DFT results

Task: estimate the PBEsol result for Ni2PBr in P3m1.
Answer: N(E) within ~0.2 eV of EF 0.988 states/eV per atom, average electron speed at the Fermi level 2.561 10⁵ m/s, spin polarization near the Fermi level -35.83 % and maximum atom-resolved spin moment 0.503 μ_B

Q: What does PBE give for Ni4SiGe3 in No. 6 (under biaxial strain of -1.6% in the (100) plane)?
A: The N(E) within ~0.2 eV of EF is 0.281 states/eV per atom.

Q: What does r²SCAN+rVV10 give for ZrReS4 in No. 187?
A: The N(E) within ~0.2 eV of EF is 0.545 states/eV per atom, the spin polarization near the Fermi level is 1.99 % and the maximum atom-resolved spin moment is 0.144 μ_B.

Task: estimate the optB86b-vdW result for Sr2ScReO6 in No. 225 ((001) biaxial strain, ε∥ = +2.25%, ε⊥ = 0).
Answer: N(E) within ~0.2 eV of EF 0.448 states/eV per atom

Q: What does PBE give for MgAu2Al in No. 194 (-2% axial strain in the [0001] direction) (remark: doubtful: the k-mesh, or the interpolation on it, may be too coarse)?
A: The N(E) within ~0.2 eV of EF is 0.220 states/eV per atom.

Task: estimate the PBE result for TaNbN in P4/nmm (+2% biaxial strain in the (110) plane).
Answer: N(E) within ~0.2 eV of EF 0.615 states/eV per atom

Task: estimate the PBE result for Ti4C3N in No. 221.
Answer: N(E) within ~0.2 eV of EF 0.225 states/eV per atom, G_VRH 194.6 GPa, E_Hill 466.6 GPa, single-crystal elastic constant C11 531.5 GPa, single-crystal elastic constant C12 121.9 GPa and single-crystal elastic constant C44 188.1 GPa

Task: estimate the PBE result for dyscrasite (Ag3Sb) in No. 25 (under biaxial strain of -0.5% in the (001) plane).
Answer: N(E) within ~0.2 eV of EF 0.277 states/eV per atom